{"formula": "bare Ru(0001) versus methylated amorphous SiO₂ (a model of SiOCH), with 2.8 Si-CH₃ and 1.4 OH per nm²", "case": "initial uptake of tricarbonyl(trimethylenemethane)ruthenium after the inhibitor 1,2,4-triazole (100 Pa; a layer with a one-molecule gap in each cell wherever it stays), at 10 Pa precursor", "xc": "transition-state theory on rev-vdW-DF2//r2SCAN+rVV10 (no better than guessing on published processes)", "remark": "this method missed its lab check on sticking probabilities; first steps on ideal surfaces, not a film's selectivity; one patch of a glass that a learned potential made; the limits are for a further step that takes 1 s or no time; the slab may have a lower form; this approach missed its lab check on selectivity; uptake on Ru(0001) is rough; uptake on SiOCH may be too low", "lower bound on log10(r_uptake on Ru(0001) / r_uptake on SiOCH) at 250 °C": 9.7, "lower bound on log10(r_uptake on Ru(0001) / r_uptake on SiOCH) at 350 °C": 8.5, "upper limit of the log10 uptake-rate ratio Ru(0001)/SiOCH at 250 °C": 12.1, "upper limit of the log10 uptake-rate ratio Ru(0001)/SiOCH at 350 °C": 12.7}